Calculated properties

The (0 1 0) face of Sr$_{3}$RuC$_{4}$ in No. 12 (3.7 Å thin film) was studied in HSE06 (remark: doubtful: it includes the strain energy of another functional's geometry), where its surface energy per unit area equals 0.77 J/m2.
Within r²SCAN, $\mathrm{Ti_{Sc}}$ (site 2 of 2) in Sc$_{6}$AsS$_{5}$ in No. 12 (doped with 16.7% titanium) is found to have a lattice parameter a of 6.381 angstrom, a b of 11.12 angstrom, a c-axis lattice parameter of 6.379 angstrom, a mean distance between the dopant and its 6 nearest neighbours of 2.596 angstrom and a relative change in mean atomic volume of -1.868 %.
The (11-20) face of Ba$_{2}$CuZn in No. 160 (6.7 Å thin film) was studied in r²SCAN (remark: doubtful), where its N(E) within ~0.2 eV of E$_{F}$ equals 1.044 states/eV per atom.
Ag$_{4}$Hg$_{2}$SeSI$_{4}$ in No. 8 was studied in r²SCAN, where its mean separation ⟨d⟩ between sulfur and its 4 closest neighbors equals 2.483 angstrom and its mean separation ⟨d⟩ between selenium and its 4 closest neighbors equals 2.595 angstrom.
Within DD-RSH-CAM, $\mathrm{Pd_{Zn}}$ in kesterite-type CZTS (1/4 substitution) (remark: doubtful) is found to have a total spin magnetic moment of the cell of 0.000 μB.
Within BLYP, the (0 1 0) face of Zr$_{2}$NiCu in No. 11 (8.3 Å thin film) is found to have a work function φ of 3.07 eV.
Within PBEsol+DMFT, quaternary Heusler CrFeCoGe is found to have a theoretical E$_{g}$ of 0.00 eV.
Within r²SCAN, NbPtGe in No. 62 is found to have an E$_{form}$ of -0.59 eV/atom.